{"formula": "Ga2In3As4P", "sg": "Cm, monoclinic", "xc": "r²SCAN", "mean electron mass [m_e]": 0.03}
{"formula": "Pd4Se", "sg": "P-42_1c, tetragonal", "case": "under uniaxial strain of +3.6% in the [001] direction", "xc": "PBEsol", "remark": "without LO-TO splitting", "top optical phonon [cm-1]": 231}
{"formula": "BiSb3Te4I4", "sg": "P3m1, trigonal", "xc": "rVV10", "energy of formation [eV/atom]": -0.5}
{"formula": "SrCu", "sg": "R-3m", "case": "-3% uniaxial strain along [0001], other dimensions held", "xc": "r²SCAN", "mean distance to the nearest neighbour [Å]": 2.820, "shortest distance from Sr to its first shell of neighbours [Å]": 3.165, "longest distance from Sr to its first shell of neighbours [Å]": 3.173}
{"formula": "GaSb2O4Br", "sg": "P4/mmm", "xc": "r²SCAN", "onset of strong absorption (10 per μm) [eV]": 3.257, "reflectance at 589 nm [%]": 20.75, "refractive index at 589 nm": 2.673, "extinction coefficient at 589 nm": 0.019, "refractive index at 193 nm": 1.626, "extinction coefficient at 193 nm": 2.135}
{"formula": "BaCdAu2Ag", "sg": "F222", "xc": "HSE06", "volume [Å³/atom]": 25}
{"formula": "Al3PtTa2", "sg": "P6_3/mmc, hexagonal", "xc": "SevenNet-l3i5 (machine-learned potential)", "remark": "without LO-TO splitting", "top optical phonon [cm-1]": 567}
{"formula": "Lu2S3", "sg": "R-3, rhombohedral", "xc": "HSE06", "computed smallest direct gap [eV]": 3.694}
{"formula": "Mn2Ni3Co", "sg": "P3m1, trigonal", "xc": "HSE06", "remark": "doubtful", "energy of formation [eV/atom]": 0.1}
{"formula": "CsHO", "sg": "Cmc2_1, orthorhombic", "case": "(001) biaxial strain, ε = +1.5%", "xc": "PBEsol", "lowest optical phonon at the zone centre (negative if imaginary) [cm⁻¹]": 55.51, "mean electronic relative permittivity": 3.094, "long-wavelength refractive index (mean over directions)": 1.759}
{"formula": "MgRbH2F", "sg": "P4/mmm, tetragonal", "case": "under uniaxial strain of +1.5% in the [110] direction", "xc": "DD-RSH-CAM", "computed band gap [eV]": 5.4}
{"formula": "Mo6IrAl", "sg": "Pm-3", "xc": "OFR2", "volume [Å³/atom]": 15}